DFT results

dissociation of adsorbed SiBr3CH3 into SiBr2CH3* and Br* on Si-terminated t-WSi2(112) (tetragonal) / RPBE//rev-vdW-DF2 (remark: not checked against measurements) / reaction energy at infinite separation of the adsorbed species: -1.41 eV